compound; symmetry; system; functional; result
CdPb2S3; Immm; (100) facet, slab thickness = 4.0 Å; r2SCAN; "mean nearest-neighbour distance 2.569 Å; slab thickness between the outermost nuclei 2.605 Å; smallest interatomic separation 2.449 Å"
Hg2CdSeTe2; Cmc21; (010) facet, slab thickness = 7.8 Å; HSE12s; calculated direct band gap 1.589 eV
NiRuTaSi3; Cm; -; r2SCAN; average volume per atom 15.1 Å^3/atom
PtMo4Ta5; P4/mmm; -; r2SCAN; "length of lattice vector a 3.243 Å; c lattice constant 15.89 Å; crystal density 14.74 g/cm3; mean nearest-neighbour distance 2.769 Å; smallest interatomic separation 2.727 Å"